| Formula | System | Functional | Remark | Segregation energy from the film's middle (negative if favorable) [eV per Si] |
|---|---|---|---|---|
| unsupported (111) nanosheet comprising 6 cationic layers of orthorhombic Pca21-ZrO2 | polar axis c, with 1 × (OH⁻ added on the positive face and H⁺ added on the negative face), doped with 1 Si for Zr per 46 Å² cell, dopants in the outermost cation layer at the polarization's positive face | LDA on r2SCAN+rVV10 geometries | the same calculation in r2SCAN+rVV10 missed its lab check | -1.562 |